First-principles data

## trigonal ordered Al0.125In0.875Te0.25Se0.375S0.375 (P3m1)
PBE+D3(BJ) results
ΔH_mix relative to In8Te2Se3S3 (P3m1) and Al8Te2Se3S3 (P3m1): 9.503 meV atom⁻¹
highest Gamma-point phonon wavenumber of the calculated cell: 342.7 cm⁻¹

## trigonal ordered Al0.5In0.5Te0.25Se0.375S0.375 (P3m1)
DFT (LDA) results
ΔH_mix relative to In8Te2Se3S3 (P3m1) and Al8Te2Se3S3 (P3m1): 16.82 meV atom⁻¹